When the recoil ejection of O from the surface of rearranged form of fluorinated wurtzite ZnO(10-10), with F (1.34 nm² slab at 0 K, O launched at 7.284 eV along the outward normal from 1.73 Å below the top atom, 3 bonds to substrate Zn, single run) is calculated with r²SCAN molecular dynamics, the height gained by the oxygen atom after 5.88 fs is 0.54 Å, the height gained by the oxygen atom after 12.64 fs is 1.07 Å, the height gained by the oxygen atom after 20.09 fs is 1.50 Å, the height gained by the oxygen atom after 32.65 fs is 2.03 Å, the height gained by the oxygen atom after 49 fs is 2.54 Å and the height gained by the oxygen atom after 70 fs is 3.06 Å.
When cubic BN (F-43m) with a 6.25% Zn fraction on the B sublattice (5.3×10²¹ cm⁻³) (without spin-orbit coupling, periodic arrangement of neutral dopant atoms, undoped bulk r2SCAN cell dimensions) is calculated with LAK on r²SCAN geometries (remark: not checked against measurements; its carriers are neither clearly free nor bound), the shift of the conduction band minimum on doping, referenced to the host atomic cores is 0.207 eV, the spectral weight P_Km(k) of the conduction band edge state is 93 % and the proportion of the CBM wavefunction residing on Zn is 9.2 %.
We ran r²SCAN+rVV10 on a near-interface Se vacancy with one extra F atom in the a-HfO2/1L WSe2 stack (1.6 Å from interface 1 in monolayer WSe2) (remark: one site in one model; includes a wider rearrangement of the stack; its depth differs with its charge; not checked against measurements) and found that its detachment energy of fluorine as a free atom, with the charge state staying at -2 is 6.23 eV.
When a Si dangling bond with C, C, N back bonds plus an extra O, near the interface of nitrided SiO2 and 4H-SiC(11-20) (distance 0.7 Å from interface 2 into 4H-SiC) is calculated with TASK (remark: one site in one model; a lower structure may be missing; the same calculation in HSE06 missed its lab check), the ε(0/-1) − E_VBM, 4H-SiC is 0.20 eV.
We ran DFT (r2SCAN) on one impact of a neutral 35 eV Ar atom on clean Si(100) surface with the p(2×2) buckled-dimer reconstruction (impact along the surface normal, target point offset 0.1 Å from the highest Si, lateral distances 0.10 Å to top Si and 1.82 Å to subsurface Si (1.4 Å deep), substrate temperature 0 K) (remark: not checked against measurements; the slab is thin for this impact; not converged with the k-mesh; one trajectory, not a mean) and found that its net energy change of the relaxed slab plus any departed species at rest, relative to the pristine slab and the free projectile is 5.94 eV.
When a near-interface Al-O bond in amorphous Al2O3/SnO(001) (0.4 Å into the amorphous Al2O3 from interface 1, total charge 0, reaction: Al-O + H2 → Al-H + H-O) is calculated with r²SCAN+rVV10 (remark: one path at one site in one model; an end point may not be fully relaxed; may include a change elsewhere in the stack; the products have a lower arrangement; only H's modes are counted, with one too many at the saddle; not checked against measurements), the ZPE(TS) − ZPE(initial state), H isotope is -0.048 eV, the ZPE correction to the forward barrier (D) is -0.034 eV, the ZPE correction to the reverse activation energy (H) is -0.095 eV, the zero-point shift of the backward barrier, ²H is -0.067 eV, the ZPE correction to the reaction energy (H) is 0.047 eV and the reaction-energy shift from zero-point motion for ²H is 0.033 eV.
When the reaction O-Sn(NMe2)2(OH)* + H2O → O-Sn(NMe2)(OH)2* + HNMe2 (co-reactant's ligand exchange; following O-H* + Sn(NMe2)4 → O-Sn(NMe2)3* + HNMe2 and then O-Sn(NMe2)3* + H2O → O-Sn(NMe2)2(OH)* + HNMe2; the grafted Sn is bonded to one O of the surface) on α-cristobalite SiO2(101) with 4.9 single silanols per nm² (1.63 nm² cell) is calculated with transition-state theory on r²SCAN+rVV10 (remark: this method missed its lab check on barriers; the products lie above the transition state), the log10 of the reaction rate per free site (s⁻¹) from the gas phase at 1 Torr and 400 °C is 4.4, the log10(k_f/s⁻¹) at 100 °C starting from the adsorbed pre-reaction complex is 9.4, the log10(k_f/s⁻¹) at 200 °C starting from the adsorbed pre-reaction complex is 9.9, the log10(k_f/s⁻¹) at 300 °C starting from the adsorbed pre-reaction complex is 10.2 and the log10(k_f/s⁻¹) at 400 °C starting from the adsorbed pre-reaction complex is 10.5.
We ran DFT (PBEsol) on H on an interstitial site at the 90° (edge) 1/2⟨110⟩ dislocation in Pd [Fm-3m] (b = 1/2⟨110⟩, line direction ⟨112⟩, slip plane (111), defect spacing of 9.5 Å along the line) and found that its separation between the most favourable binding site and the centre of the dislocation core is 3.8 Å.
When an N atom (bonded to H, C and Si, and to Mo of the surface; one of 2 alike) of intact adsorbed SiH2(NHtBu)2 on bare Mo(110) surface (coverage 0.65 × 10¹⁴ cm⁻²) is calculated with RPBE ΔSCF on r²SCAN+rVV10 geometries (remark: its lab check passed, but had no case like this; at best metastable, as a reacted form is lower), the E_B(N 1s) (E_F = 0, calibrated to one experimental line) is 398.78 eV.
We ran DFT (r2SCAN) on an H atom (of a hydroxyl; nearest O at 0.972 and 2.09 Å; its O has Zn at 2.00 Å (which has 4 O), Zn at 2.08 Å (4 O), Zn at 2.10 Å (4 O)) at interstitial H (charge -1; as a hydroxyl; nearest metals In at 2.5 Å, Zn at 2.5 Å, Zn at 2.6 Å, Zn at 2.6 Å and Zn at 2.7 Å) in non-crystalline In-Zn oxide of metal composition In:Zn = 1:3 (remark: such values missed their lab check, which had only other elements; a learned potential made the glass; it may ionize in a larger cell; metals trap two of the electrons, and in HSE06 such forms are almost never as stable as charge +1; includes a lasting rearrangement of the glass) and found that its NQCC C_Q for ²H is 0.273 MHz and its η (EFG) is 0.05.
We ran hybrid DFT (HSE06) on the N_O–V_Y pair in cubic Y2O3 (charge +1, spin 1/2, on the Y site with 6 O at a mean 2.28 Å, about C1 symmetry, nucleus: Y with 6 O at 2.21 to 2.43 Å and 1 N at 2.87 Å, 2.87 Å from the atom with the most spin) (remark: the isotropic part lacks core polarization) and found that its ⁸⁹Y Fermi contact coupling a_iso is 3.99 MHz and its A_dip(⁸⁹Y) (A∥ = A_iso + 2A_dip) is -0.43 MHz.
When the Be_Ga–O_As pair in zincblende GaAs (lowest formation energy configuration for each q) is calculated with DD-r²SCAN, the lowest principal elastic dipole moment at charge 0 (positive sign: defect expands the lattice) is -16.0 eV, the median of the three elastic dipole tensor eigenvalues for the defect with charge 0 (positive when the crystal tends to expand) is -16.0 eV and the largest eigenvalue of the defect force-dipole tensor at charge 0 (positive when the defect expands the lattice) is -2.8 eV.
When an O atom (bonded to 1 In and 2 Ga at 1.86 to 2.08 Å) in amorphous mixed oxide of indium, gallium and zinc in the atomic proportions 3:1:1 (quenched sample no. 8, free of defects) is calculated with HSE06 on r²SCAN geometries (remark: such values missed their lab check; a learned potential made the glass), the electric quadrupole coupling constant C_Q of the O-17 nucleus is 6.32 MHz.
When Cr_i in niobium nitride (Nb4N3) [I4/mmm] is calculated with optB86b-vdW on r²SCAN geometries (remark: not checked against measurements), the E_sol(Cr) vs. bulk Cr is 4.83 eV.
We ran PBE0-D3(BJ)/SMD//B3LYP-D4 on the aqueous cleavage of the Si-C bond of Si(OH)3-CH3 (a cluster model of a low-k organosilicate) by water (no further explicit waters, etchant at 1 mol/L, direct path with no adduct) (remark: this method missed its lab check; the change with temperature is unreliable) and found that its log10(k_Eyring/s⁻¹) per bond at 80 °C in pure water is -18.0 and its log10(k_Eyring/s⁻¹) per bond at 160 °C in pure water is -13.3.
When Ge impurity at the (11-23) symmetric tilt boundary with [1-100] tilt axis in hexagonal close-packed Ru (substitutional at the most compressed Ru site, one solute per 0.83 nm²) is calculated with DFT (r2SCAN) (remark: this method missed its lab check), the impurity segregation energy with respect to the substitutional position in bulk Ru (negative = attractive) is -0.17 eV.